Calculated properties

[r2SCAN] ZrSiO4 (I41/amd), F on O's site next to La on Zr's site: metastable transition level ε(0/-) measured from the VBM = 5.29 eV
[PBE0] monoclinic HfO2 (P2_1/c, monoclinic), Si-C pair (Si_Hf–C_O): metastable transition level ε(2+/+) measured from the VBM = 3.82 eV